DFT results

* ZnTeO4 in #13: HSE06 theoretical min. direct gap 3.04 eV, theoretical band gap including spin-orbit coupling 2.72 eV, theoretical spin-orbit-corrected direct band-gap energy 3.04 eV
* AuCuCa in #12: r2SCAN theoretical band gap including spin-orbit coupling 0.00 eV
* TaBa3P3O in #62: r2SCAN+rVV10 shifted to the HSE06 gap real part of the refractive index for E ∥ a at 589 nm 2.77, refractive index nb at 589 nm 3.79, index of refraction along c at a wavelength of 589 nm 3.58
* ZnNi3Si2 in #1: r2SCAN plasma frequency 3.38 eV, rms electron group velocity at EF 3.87 ×10⁵ m/s, ρ0λ product 18.2 ×10⁻¹⁶ Ω m², lowest free-carrier plasma energy 3.15 eV, largest intraband plasma frequency 3.54 eV, ρ × λ (best axis) 16.2 ×10⁻¹⁶ Ω m²
* Mo2W in #69: r2SCAN density of states at the Fermi level with spin-orbit coupling 0.47 per eV per atom
* C5H5Br2N3 in #60: r2SCAN+rVV10 me*[001] 1.1 m_0, electron effective mass along b 6.0 m_0, a-axis electron effective mass 11 m_0
* Sn2Au2Pd3 in #12: r2SCAN stiffness coefficient c11 159 GPa, stiffness coefficient c12 136 GPa, stiffness coefficient c13 110 GPa, stiffness coefficient c22 161 GPa, stiffness coefficient c23 89.9 GPa, stiffness coefficient c33 173 GPa
* Cm2Ge2O7 in P1: r2SCAN theoretical bandgap 3.13 eV